Simulation summary

GAM gives a sheet of MgI2 (space group P3m1) (4 layers) an ionization potential of 6.3 eV.

HSE06 predicts that a neutral C vacancy in a sheet of NiCuC4N4 (20-atom cell) has an ionization potential of 7.6 eV.

PBEsol predicts that a (110)-oriented surface of AlCl6Fr2K (space group Fm-3m) (15.0 Å thick film) has an ionization potential of 6.3 eV.

r²SCAN+rVV10 gives the (100) surface of Pb2Sn2S3Te (space group P-1) (6.9 Å film) (remark: doubtful: the cells may differ in a second way, such as a distortion that only some of them made, so their differences needn't come from the stated change) an ionization potential of 4.9 eV.